Q: What does r2SCAN+rVV10 give for intermetallic HfAl7 [P4/mmm, tetragonal]?
A: The free-carrier plasma frequency along the direction where it is highest is 6.27 eV and the plasma frequency anisotropy (ωp,max − ωp,min) is 1.92 eV.